Task: estimate the DFT-r2SCAN result for Cl at a vacancy of Al near Al on Cu's site in CuAl in C2/m (replacing one 2a Cu atom, cell with β = 125°) (remark: not checked against measurements).
Answer: formation energy relative to that of off-center Cl on Cu's site, at the 2a Cu site -0.38 eV